crystal; space group; case; method; remark; result
monoclinic AlGaSc2O6; Cm; [100] axis strained uniaxially by -0.75%; DFT-PBEsol; -; "distance from aluminum to the furthest atom in its first coordination sphere 2.003 Å; average transverse strain 0.215 %"
monoclinic Al3GaZn6O12; Cm; -; SevenNet-l3i5 (machine-learned potential); -; compression modulus 164 GPa
orthorhombic GaIn2Te2Se; Immm; [010] axis strained uniaxially by +1.5%; PET-MAD-S 1.6 (machine-learned potential); -; "energy difference ΔE with respect to the unstrained lattice 1.251 meV/atom; tension-positive uniaxial stress 0.993 GPa"
tetragonal SnPbSe2; P4mm; -; rev-vdW-DF2; -; V/N 28.0 A^3/atom
cubic SrHfO3; Pm-3m; -; optB88-vdW; doubtful; m_h* (harmonic average over directions) 1.209 mₑ
InAl5N6; P3m1; at 5 GPa; HSE06@PBE; -; theoretical E_g 2.69 eV
GeSi5; I-4m2; -1.5% biaxial strain in the (001) plane; GFN1-xTB (tight binding); -; V/N 22.0 A^3/atom
trigonal Zr4BNS2; P-3m1; -; DFT-PBEsol; doubtful: the result may have an error that comes from the set-up or the analysis; d_avg (Zr site to first-shell neighbours) 2.438 Å
tetragonal SrTe2; I4/mcm; -; WC; doubtful: the gap is so narrow that the bands may be crossed or inverted; theoretical E_g^dir 1.191 eV
tetragonal TiCaB4C4; P4/m; (001) plane strained biaxially by -2%; DFT (LDA); -; near-Fermi-level density of states (DOS, window half-width ≈ 0.2 eV) 0.136 states/eV per atom
tetragonal Pd5PtMn2; P4/mmm; +1.6% biaxial strain in (110), no Poisson relaxation; DFT-PBEsol; -; "mean nearest-neighbour (NN) spacing 2.721 Å; min. Pt–1NN distance 2.721 Å; distance from platinum to the furthest atom in its first coordination sphere 2.765 Å"
trigonal GaInPSb; P3m1; -; DFT-PBEsol; -; formation enthalpy -0.10 eV/atom